Calculated properties

With DFT (PBEsol), we obtain for orthorhombic Nb2VN3 in No. 71 (P = 3 GPa) a calculated E_g of 0.0 eV.

Calculations on trigonal BeNiO2 in No. 156 with DFT (r2SCAN) yield a calculated E_g of 0.7 eV.

Calculations on rhombohedral GePb9 in No. 160 with MACE-MPA-0 (machine-learned potential) yield a polycrystalline shear modulus in the Voigt-Reuss-Hill approximation of 5.33 GPa, a Young's modulus (Voigt–Reuss–Hill average) of 15.06 GPa, a c11 of 36.53 GPa, a c12 of 24.79 GPa, a c13 of 23.91 GPa and a c33 of 39.32 GPa.

Calculations on tetragonal InHF2 in No. 123 (-2.4% (001) biaxial strain) with PET-OMAD-S+D3(BJ) (machine-learned potential) yield a strain energy of 16.34 meV/atom and an average in-plane normal stress (+ tensile, − compressive) of -7.164 GPa.